## NH₂ on the (101) face of low-cristobalite SiO₂ bearing 4.9 single silanol groups per nm², non-dissociative adsorption, θ = 0.61 nm⁻²
r2SCAN+rVV10 results
Q_Bader(adsorbate), net: 0.05 e
change in vacuum level on adsorption: -0.32 eV
absolute Hirshfeld spin moment of the adsorbate: 0.98 μB